DFT results

crystal, case, method, remark, "segregation energy E_seg, referenced to the lowest-energy site in bulk Ru (negative means segregation is favorable) [eV]"
interstitial-site C at the 86° asymmetric boundary joining (8 -9 1 5) and (4 -3 -1 -15) grain surfaces in Ru (hcp), "site ranked 26 of 84 from the most stable by a learned potential, 0.97 solute atoms per nm²", RPBE, not checked against measurements, -0.79